According to DFT (LDA), Y8ON3 [No. 21] (remark: doubtful: it includes the strain energy of another functional's geometry) has a mixing enthalpy with respect to I41/amd Y2O and I41/amd Y2N of -11.12 meV per atom.